First-principles data

amorphous phase of In-Ga-Zn-O with 2:1:2 cation stoichiometry, In atom (bonded to 6 O; to 5 O without the defect; 3.02 Å from the defect) at interstitial H (charge +1; as a hydroxyl; nearest metals In at 2.6 Å, Zn at 2.7 Å, In at 2.7 Å, Ga at 2.7 Å and In at 3.0 Å) / HSE06 on r²SCAN geometries (remark: such values missed their lab check, which had only other elements; a learned potential made the glass) / ¹¹⁵In C_Q -356 MHz
amorphous phase of In-Ga-Zn-O with 2:3:1 cation stoichiometry, In atom (bonded to 6 O; 3.44 Å from the defect) at an O vacancy holding one H (charge +1; as H on metal; the missing O was bonded to 2 In and 2 Ga; nearest metals Ga at 1.9 Å, In at 2.3 Å, Ga at 2.5 Å, In at 2.8 Å and Ga at 3.6 Å) / r²SCAN (remark: such values missed their lab check, which had only other elements; a learned potential made the glass) / ¹¹⁵In C_Q -244 MHz / asymmetry ηQ of the quadrupole coupling tensor 0.85
amorphous In-Zn-O with In:Zn = 5:1, In atom (bonded to 5 O; to 6 O without the defect; 2.40 Å from the defect) at an O vacancy (charge 0; the missing O was bonded to 3 In and 1 Zn; nearest metals In at 2.1 Å, Zn at 2.1 Å, In at 2.1 Å, In at 2.4 Å and In at 3.8 Å) / LAK on r²SCAN geometries (remark: such values missed their lab check, which had only other elements; a learned potential made the glass; it may ionize in a larger cell) / ¹¹⁵In C_Q 231 MHz
amorphous In₂O₃ (a-In₂O₃), In atom (bonded to 5 O; 2.90 Å from the defect) at interstitial H (charge -1; as H on metal; nearest metals In at 1.9 Å, In at 2.0 Å, In at 2.9 Å, In at 3.3 Å and In at 3.4 Å) / LAK on r²SCAN geometries (remark: such values missed their lab check, which had only other elements; a learned potential made the glass; the structure isn't a minimum in HSE06; usually not the lowest form at this charge) / ¹¹⁵In C_Q 263 MHz
amorphous In-Ga-O with In:Ga = 1:1, In atom (bonded to 5 O at 2.09 to 2.19 Å), no defects, quench #7 / LAK on r²SCAN geometries (remark: such values missed their lab check, which had only other elements; a learned potential made the glass) / ¹¹⁵In C_Q 236 MHz
amorphous In-Ga-O with In:Ga = 1:2, In atom (bonded to 5 O and 1 H; to 6 O without the defect; 1.93 Å from the defect) at interstitial H (charge -1; as H on metal; nearest metals Ga at 1.7 Å, In at 1.9 Å, Ga at 3.0 Å, Ga at 3.3 Å and In at 3.3 Å) / r²SCAN (remark: such values missed their lab check, which had only other elements; a learned potential made the glass; usually not the lowest form at this charge) / ¹¹⁵In C_Q -229 MHz / asymmetry ηQ of the quadrupole coupling tensor 0.15
amorphous In-Ga-Zn oxide (In:Ga:Zn = 3:1:1), In atom (with a share of the trapped electrons; neighbours O at 2.15, 2.17, 2.23, 2.32 and 2.33 Å; nearest metal Ga at 3.03 Å; 1.99 Å from the defect) at an O vacancy with one H 2.2 Å away (charge -1; as H on metal; the missing O was bonded to 4 In; the metals nearest to the vacant site are In at 1.8 Å, In at 2.0 Å, In at 2.4 Å, In at 2.6 Å and In at 3.7 Å) / LAK on r²SCAN geometries (remark: such values missed their lab check, which had only other elements; a learned potential made the glass; it may ionize in a larger cell; metals trap two of the electrons, and in HSE06 such forms are almost never as stable as charge +1) / ¹¹⁵In C_Q 60 MHz / asymmetry ηQ of the quadrupole coupling tensor 0.33
amorphous In-Ga oxide (In:Ga = 2:1), In atom (bonded to 7 O; 3.79 Å from the defect) at an O vacancy holding two H (charge 0; as two H on metals; the missing O was bonded to 2 In and 2 Ga; nearest metals In at 1.9 Å, Ga at 2.1 Å, In at 2.1 Å, Ga at 2.9 Å and Ga at 3.4 Å) / HSE06 on r²SCAN geometries (remark: such values missed their lab check, which had only other elements; a learned potential made the glass; includes a lasting rearrangement of the glass) / ¹¹⁵In C_Q -214 MHz